DFT results

According to r2SCAN, the (110) Heusler Ru2TiSn surface [Fm-3m, #225] (thickness t = 6.6 Å) has a surface energy γ of 2.23 J m⁻².
At the MACE-MPA-0 (machine-learned potential) level, the (11-20) MgZnO2 surface [P-6m2, #187] (thickness t = 3.5 Å) shows a surface energy γ of 0.98 J m⁻².
According to r2SCAN, the (001) alpha-cristobalite-like carbon dioxide surface (thickness t = 9.9 Å) has a surface energy γ of -0.51 J m⁻².
At the rSCAN level, the (11-20) NaLi5P2 surface [P3m1, #156] (thickness t = 10.8 Å) (remark: doubtful: it includes the strain energy of another functional's geometry) shows a surface energy γ of 0.67 J m⁻².
At the PBE level, the (100) surface of Si3C2Ge [I-4m2] (4.9 Å film) (remark: doubtful: it includes the strain energy of another functional's geometry) shows a surface energy γ of 1.37 J m⁻².
At the PBE level, the (11-20) copper chromium disulfide surface [R3m, #160] (thickness t = 3.5 Å) (remark: doubtful: it includes the strain energy of another functional's geometry) shows a surface energy γ of 0.44 J m⁻².
At the PBE level, the (001) IrCoGeSi surface [P2_1, #4] (thickness t = 9.5 Å) shows a surface energy γ of 1.81 J m⁻².
At the PET-OMAD-S (machine-learned potential) level, the (010) Al2PAs surface [Cm, #8] (thickness t = 11.9 Å) shows a surface energy γ of 0.89 J m⁻².
According to PBEsol, the (110) surface of AlSb [F-43m] (13.1 Å film) has a surface energy γ of 0.64 J m⁻².
When Ag (Fm-3m) is measured, the mean surface energy is 1.13 J/m² (solid-vapor). According to PBEsol, the (11-20) metallic silver surface [R-3m, #166] (thickness t = 8.6 Å) has a surface energy γ of 1.19 J m⁻².
According to r2SCAN, the (100) Sr4MgZnN4 surface [Cmmm, #65] (thickness t = 8.1 Å) has a surface energy γ of 0.55 J m⁻².
According to PBEsol, the (11-20) surface of Ga2CS [R3m] (7.0 Å film) has a surface energy γ of 1.13 J m⁻².
At the PW91 level, the (010) TaNbP4 surface [Cm, #8] (thickness t = 6.5 Å) (remark: doubtful: it includes the strain energy of another functional's geometry) shows a surface energy γ of 1.91 J m⁻².
At the PBE level, the (11-20) PdTeSe surface [P3m1, #156] (thickness t = 5.9 Å) shows a surface energy γ of 0.53 J m⁻².
According to PET-OMat-S+D3(BJ) (machine-learned potential), the (11-20) InBPSb surface [P3m1, #156] (thickness t = 3.9 Å) has a surface energy γ of 0.69 J m⁻².
According to MACE-MPA-0 (machine-learned potential), the (010) TaIrSi surface [Pnma, #62] (thickness t = 3.8 Å) has a surface energy γ of 2.40 J m⁻².
At the PBEsol level, the (010) hafnium(IV) silicate surface [Cmmm, #65] (thickness t = 6.6 Å) (remark: doubtful: it includes the strain energy of another functional's geometry) shows a surface energy γ of 1.08 J m⁻².
Measurements on In (I4/mmm) find a mean surface energy of 0.63 J/m² (generally measured just below the melting point). According to r2SCAN, the (111) indium metal surface [Im-3m, #229] (thickness t = 15.1 Å) (remark: doubtful) has a surface energy γ of 0.29 J m⁻².
At the PET-OMat-S (machine-learned potential) level, the (10-11) Au4Al surface [R-3m, #166] (thickness t = 10.3 Å) shows a surface energy γ of 0.77 J m⁻².
According to PBEsol, the (010) surface of Sc3Al2N5 [Immm] (8.8 Å film) has a surface energy γ of 1.19 J m⁻².
According to PBE, the (010) surface of TaW3Si8 [Cmmm] (11.8 Å film) (remark: doubtful: it includes the strain energy of another functional's geometry) has a surface energy γ of 2.33 J m⁻².
According to MACE-MPA-0 (machine-learned potential), the (11-20) surface of CdSnP2 [R3m] (6.2 Å film) has a surface energy γ of 0.46 J m⁻².
At the PBEsol level, the (010) HfPtSi surface [Pnma, #62] (thickness t = 7.7 Å) shows a surface energy γ of 2.57 J m⁻².
According to PET-OMat-S (machine-learned potential), the (11-20) CaAl2PbSi surface [P3m1, #156] (thickness t = 4.3 Å) has a surface energy γ of 0.56 J m⁻².